{"compound": "α-cristobalite SiO₂(101) surface with 4.9 single silanol groups per nm²", "system": "loss peak (mostly the O-H stretch of weakly hydrogen-bonded OH bonded to Si; the higher in wavenumber of 2 such) in the infrared difference spectrum (after less before, reacting groups only, field normal to the surface, 20 cm-1 line width) of the step O-Hf(C5H5)2Cl* + H2O → O-Hf(C5H5)2(OH)* + HCl (earlier: HfCp2Cl2 binds at O-H and loses Cl as HCl), slab model with a cell area of 1.6 nm²", "method": "r2SCAN+rVV10", "remark": "such values missed their lab check in r2SCAN+rVV10; the product may have lower forms", "harmonic wavenumber [1/cm]": 3726}